Simulation summary

AuLaBaTeS$_{2}$ (space group Cmcm)
functional: r2SCAN+rVV10
valence-band separation E$_{v1}$ − E$_{v2}$: 0.16 eV

intermetallic ThRh$_{2}$Cd (space group P4/mmm)
functional: DFT-r2SCAN
absorptive part ε$_{2}$ of the interband dielectric function averaged from 800 to 2500 nm: 21

intermetallic BaPtCuIn$_{5}$ (space group Imm2)
functional: DFT-r2SCAN
Ba 5p orbital occupancy per atom: 6.0
barium 5p band centre (filled states only, Fermi level at zero): -13.94 eV
Pt 5d orbital occupancy per atom: 9.1
platinum 5d band centre (filled states only, Fermi level at zero): -3.49 eV
Cu 3d orbital occupancy per atom: 9.7
copper 3d band centre (filled states only, Fermi level at zero): -3.41 eV

Sc5Ru4Pd (space group P4/mmm)
functional: DFT-r2SCAN
CIE L*: 71
CIELAB red-green coordinate a*: -1
CIE b*: 3
chroma (C*$_{ab}$): 4

Sn(SeO3)2 (space group R3)
functional: r2SCAN+rVV10
Sn 5s orbital occupancy per atom: 0.6
band center ε_5s − E$_{VBM}$ of occupied Sn states: -7.43 eV
Sn 5p orbital occupancy per atom: 1.0
band center ε_5p − E$_{VBM}$ of occupied Sn states: -4.99 eV
Se 4p orbital occupancy per atom: 2.1
band center ε_4p − E$_{VBM}$ of occupied Se states: -4.84 eV

OsMnSb$_{2}$O$_{6}$ (space group P2$_{1}$/c)
functional: r2SCAN+U shifted to the HSE06 gap
computed absorption onset relative to the band gap: 0.24 eV
optical absorption edge at 10 μm⁻¹ (direct transitions only): 1.82 eV
direct optical absorption coefficient α at λ = 589 nm: 5.1 per μm
theoretical maximum power conversion efficiency of a 0.5 μm thick solar cell from direct absorption: 24.5 %

CsLi$_{2}$O$_{3}$H$_{3}$ (space group P2$_{1}$/m)
functional: DFT-r2SCAN
average electron effective mass: 0.52 m₀

Ca$_{2}$LuBiO$_{6}$ (calcium lutetium bismuth oxide) (space group P2$_{1}$/c)
functional: DFT-r2SCAN
b-axis electron effective mass: 0.61 m₀
electron effective mass along a direction 12° from the reciprocal axis c*: 0.70 m₀
electron effective mass in a direction tilted 12 degrees from the a axis: 0.95 m₀

intermetallic Sr$_{2}$Zn$_{5}$Sn$_{3}$ (space group P4mm)
functional: DFT-r2SCAN
DOS(E$_{F}$) (with SOC): 0.25 per eV per atom

intermetallic LaMg$_{3}$Ni (space group P2$_{1}$/m)
functional: DFT-r2SCAN
La 5d orbital occupancy per atom: 2.9
lanthanum 5d band centre (filled states only, Fermi level at zero): -1.89 eV
La 4f orbital occupancy per atom: 0.2
lanthanum 4f band centre (filled states only, Fermi level at zero): -1.30 eV
Ni 3d orbital occupancy per atom: 9.0
nickel 3d band centre (filled states only, Fermi level at zero): -1.77 eV

Y-124 (Cu$_{4}$YBa$_{2}$O$_{8}$)
functional: DFT-HSE06
max abs(m) in Cu atomic spheres: 0.69 Bohr magnetons

intermetallic MnNi$_{4}$Al$_{3}$ (space group R-3m)
functional: DFT-r2SCAN
enthalpy of formation: -0.6 eV atom⁻¹